compound; symmetry; functional; density [g/cm³]; average distance from each atom to its closest neighbor [Å]; cell parameter a [Å]; unit cell dimension c [Å]; ⟨d_NN⟩ (Mo site, 12-fold coordination) [Å]
MoIr; P-3m1, No. 164; DFT (PBEsol); 16.24; 2.665; 2.743; 9.045; 2.768